Within GGA-PBEsol, monoclinic MgGeSb2O8 [C2/m, no. 12] is found to have a conduction-band effective mass of 0.29 m_0. Within rev-vdW-DF2, rhombohedral Cd4PbSeTe4 [R3m, no. 160] is found to have a heat of formation of -0.44 eV/atom. trigonal RhKS2 [P-3m1, no. 164] was studied in r²SCAN, where its V/N equals 20.2 Å3/atom. Within PET-OMAD-S (machine-learned potential), orthorhombic Al2B4N3P3 [C222, no. 21] is found to have a bulk modulus B0 of 178 GPa.